Within r2SCAN with HSE06 band edges, Ga on Sr's site in SrGa2Ge2O8 (P21/c) (in the growth that favours it most) is found to have a formation energy with Fermi level in mid gap of 3.00 eV. In-vacancy-assisted migration of In-site La in indium(III) phosphide (F-43m, No. 216) (zinc-blende, -3 charge state) was studied in HSE06 (remark: The r2SCAN search in 216 sites also met a path whose top is at only about 1.9 eV), where its migration barrier (in all three dimensions) equals 2.17 eV. A native Al interstitial (Al(i)) in chalcopyrite copper aluminium diselenide was studied in r2SCAN with HSE06 band edges, where its emission width at 300 K (hole capture at charge -1) equals 0.35 eV. Within HSE06, the (013) surface of BaAu2P4 (Fddd) (ending in P over P and BaAu2, from the bulk band edges) is found to have an ionization potential of 4.37 eV. Within r2SCAN, a random alloy of CoAl0.5Ga0.5 (Pm-3m) is found to have a mixing energy of -0.7 meV/atom, an interaction parameter of -0.005 eV per shared site, a net spin moment of 0.00 μB/atom, a density of 7.75 g/cm³ and a volume above Vegard's law of -0.1 %. Within r2SCAN+rVV10, a (100)-oriented Ag2ZrTe3 surface (C2/m, No. 12) (terminated by Ag over Te) is found to have a tensile surface stress averaged over directions of -0.3 N/m. Within r2SCAN+rVV10 with HSE06 band edges, a F substitutional on S (FS) in Sr4Se3S (R-3m, No. 166) (in the growth that favours it most) (remark: further charges may be stable) is found to have a formation energy with Fermi level in mid gap of -0.14 eV. Within r2SCAN+rVV10, AuRhF6 (C2/m, No. 12) is found to have a layer electron affinity of 7.88 eV, a layer thickness between outermost nuclei of 2.49 Å, a layer spacing in the crystal of 3.92 Å and a shortest contact between layers of 2.70 Å.